Computed values

ordered HfGa0.5Al0.5 (Amm2); DFT (r2SCAN); free-carrier plasma frequency 5.12 eV; r.m.s. Fermi speed 6.07 ×10⁵ m/s; resistivity–mean free path product (ρλ) 11.7 ×10⁻¹⁶ Ω m²; plasma frequency along the direction where it is lowest 3.83 eV; maximum Drude plasma frequency 6.77 eV; ρλ along the most favorable axis 6.69 ×10⁻¹⁶ Ω m²
ScPt6Ga (P4/mmm); DFT (r2SCAN); free-carrier plasma frequency 4.45 eV; r.m.s. Fermi speed 4.14 ×10⁵ m/s; resistivity–mean free path product (ρλ) 11.2 ×10⁻¹⁶ Ω m²; plasma frequency along the direction where it is lowest 4.34 eV; maximum Drude plasma frequency 4.50 eV; ρλ along the most favorable axis 11.0 ×10⁻¹⁶ Ω m²